Computed values

MACE-MPA-0 (machine-learned potential) gives zirconium germanate [P-4m2] a min. optical phonon freq. at Γ (imag. as negative) of -69.06 cm⁻¹.
non-SCC DFTB (tight binding) gives 3C-SiC [F-43m] (-3% biaxial strain in the (001) plane, other dimensions held) a min. optical phonon freq. at Γ (imag. as negative) of 953.3 cm⁻¹.
MACE-MPA-0 (machine-learned potential) predicts that tantalum carbide [P6_3/mmc] has a min. optical phonon freq. at Γ (imag. as negative) of 124.5 cm⁻¹.
revPBE+D3(BJ)+U predicts that 3R-CuLaO2 has a min. optical phonon freq. at Γ (imag. as negative) of 109.0 cm⁻¹.
PBE predicts that PdNi3 [Fm-3m] (at 4 gigapascals) has a min. optical phonon freq. at Γ (imag. as negative) of 174.5 cm⁻¹.
PBEsol gives ZnCdSeTe [Pmm2] a min. optical phonon freq. at Γ (imag. as negative) of 45.36 cm⁻¹.
PBE predicts that FePb2H6 [Fm-3m] has a min. optical phonon freq. at Γ (imag. as negative) of 66.02 cm⁻¹.
PET-OMAD-S (machine-learned potential) gives HgSnSTe [Pmm2] a min. optical phonon freq. at Γ (imag. as negative) of 36.60 cm⁻¹.
PBE gives SnMg2GeO6 [R3] a min. optical phonon freq. at Γ (imag. as negative) of 163.1 cm⁻¹.
PBE gives LiGaAsCl [I212121] (at 1.5 GPa) a min. optical phonon freq. at Γ (imag. as negative) of 70.48 cm⁻¹.
MACE-MPA-0 (machine-learned potential) predicts that YTe [P-6m2] (+2.25% biaxial strain in the (0001) plane) has a min. optical phonon freq. at Γ (imag. as negative) of 124.9 cm⁻¹.
SevenNet-l3i5 (machine-learned potential) gives In5PAs2Sb2 [Imm2] a min. optical phonon freq. at Γ (imag. as negative) of 31.67 cm⁻¹.